compound  symmetry  system  method  result
zircon (ZrSiO4)  -  As on the O site (AsO)  HSE06 hybrid DFT  shortest As–O bond length, q = +5 1.79 Å; As off-site displacement, q = +5 1.43 Å; shortest As–O bond length, q = +3 1.83 Å; As off-site displacement, q = +3 1.18 Å; shortest As–O bond length, q = +1 1.91 Å; As off-site displacement, q = +1 0.83 Å
HZO  P21  As on the Zr site (AsZr), ordered phase of the alloy  HSE06 hybrid DFT  shortest As–O bond length, q = +1 1.80 Å; As off-site displacement, q = +1 0.28 Å; shortest As–O bond length, q = -1 1.83 Å; As off-site displacement, q = -1 0.40 Å